Simulation summary

DFT (r2SCAN) predicts that Al2NP in R3m has a volume per atom of 15.1 Å3/atom. DFT (r2SCAN) gives Fe₆PbSi in P4/mmm (remark: doubtful: it relaxed to a cell whose proportions differ from the given one's by over 8%) a S-wave velocity of the polycrystalline material of 1.980 km s⁻¹ and a Debye characteristic temperature from elastic data of 282.5 K. DFT (r2SCAN) predicts that Ti₃Co₂Cu in P4/mmm ((001) biaxial strain, ε = -3%) has a unit-cell parameter a of 2.924 angstrom, a length of lattice vector c of 9.358 angstrom, a theoretical density of 6.745 g/cm^3, an average nearest-neighbor distance of 2.578 angstrom, a shortest bond length from Co to its first coordination sphere of 2.566 angstrom and a longest center-to-vertex distance in the Co coordination polyhedron of 2.569 angstrom. PBE0 gives Ca₂BN₂Br in R3̄m (lattice fixed to that of Ca₂BN₂Cl) a calculated band-gap energy of 5.00 eV.